{"compound": "BaSrCa4F12", "space_group": "#12", "method": "r2SCAN", "remark": "doubtful: it includes the strain energy of another functional's geometry", "alloy formation enthalpy from the Immm parent compounds BaCa2F6 and SrCa2F6 [meV/atom]": 2.441}